Calculated properties

Compound  Space group  System  Method  Maximum first-shell bond length around tantalum [Å]  out-of-plane strain normal to (001) [%]
Ta2O5  Pmm2  +1% biaxial strain in the (001) plane  PBE  2.521  -0.578